Computed values

Q: What does r²SCAN give for Ir8PdZnB6 (Pmmm)?
A: The ħω_p (intraband, unscreened) is 5.36 eV, the smallest principal Drude plasma energy ħω_p is 2.43 eV, the solar absorptance at zero transmittance is 42 %, the luminous transmittance T_lum for a 10 nm thin film is 29 %, the bandwidth of hyperbolic dispersion is 0.00 eV and the mean interband ε″ (800–2500 nm) is 27.

Q: What does r²SCAN give for LaCoRuGe2 (I-4m2)?
A: The ħω_p (intraband, unscreened) is 3.76 eV, the smallest principal Drude plasma energy ħω_p is 2.93 eV, the lowest bulk plasmon energy is 14.18 eV, the solar absorptance at zero transmittance is 50 %, the luminous transmittance T_lum for a 10 nm thin film is 29 % and the bandwidth of hyperbolic dispersion is 0.00 eV.

Q: What does r²SCAN give for Ca3AgIn2 (Cmmm)?
A: The ħω_p (intraband, unscreened) is 5.47 eV, the smallest principal Drude plasma energy ħω_p is 5.14 eV, the lowest bulk plasmon energy is 10.56 eV, the localized surface plasmon resonance quality factor −ε1/ε2 at 633 nm is 0.69, the solar absorptance at zero transmittance is 33 % and the luminous transmittance T_lum for a 10 nm thin film is 41 %.

Task: estimate the r²SCAN result for Ti8C5O3 (R-3m).
Answer: ħω_p (intraband, unscreened) 4.33 eV, smallest principal Drude plasma energy ħω_p 3.48 eV, lowest bulk plasmon energy 11.22 eV, localized surface plasmon resonance quality factor −ε1/ε2 at 633 nm 0.12, solar absorptance at zero transmittance 45 % and luminous transmittance T_lum for a 10 nm thin film 46 %

Q: What does r2SCAN+rVV10 give for Ba2RhCu (P63/mmc)?
A: The ħω_p (intraband, unscreened) is 2.01 eV, the smallest principal Drude plasma energy ħω_p is 1.73 eV, the lowest bulk plasmon energy is 7.51 eV, the solar absorptance at zero transmittance is 53 %, the luminous transmittance T_lum for a 10 nm thin film is 36 % and the bandwidth of hyperbolic dispersion is 0.00 eV.

Q: What does r²SCAN give for YHf3Al8 (R3m)?
A: The ħω_p (intraband, unscreened) is 2.56 eV, the lowest bulk plasmon energy is 16.02 eV, the solar absorptance at zero transmittance is 41 %, the luminous transmittance T_lum for a 10 nm thin film is 13 %, the bandwidth of hyperbolic dispersion is 0.00 eV and the mean interband ε″ (800–2500 nm) is 37.

Q: What does r²SCAN give for RuIr5 (P4/mmm)?
A: The ħω_p (intraband, unscreened) is 9.60 eV, the smallest principal Drude plasma energy ħω_p is 8.85 eV, the localized surface plasmon resonance quality factor −ε1/ε2 at 633 nm is 0.59, the solar absorptance at zero transmittance is 20 %, the luminous transmittance T_lum for a 10 nm thin film is 9 % and the bandwidth of hyperbolic dispersion is 0.00 eV.

Task: estimate the r²SCAN result for Ca5AuIn4 (P4/mmm).
Answer: ħω_p (intraband, unscreened) 5.66 eV, smallest principal Drude plasma energy ħω_p 5.15 eV, lowest bulk plasmon energy 10.72 eV, localized surface plasmon resonance quality factor −ε1/ε2 at 633 nm 0.92, solar absorptance at zero transmittance 31 % and luminous transmittance T_lum for a 10 nm thin film 42 %